Computed values

According to r²SCAN+rVV10, an unsupported (101) nanosheet comprising 6 cationic layers of t-ZrO2 (P42/nmc) (indexed to 3.6 Å × 3.6 Å × 5.2 Å, uncovered surfaces, 1 Hf for Zr per 45 Å² of cell area, dopants in the subsurface cation layer) (remark: not checked against measurements) has an average effective coordination number (ECN) of hafnium atoms of 6.8, an average length of the bonds formed by hafnium of 2.142 Å, an average net Bader charge per Hf atom of 2.67 e and a mean change of the bond vectors well away from the dopants of 0.01 Å.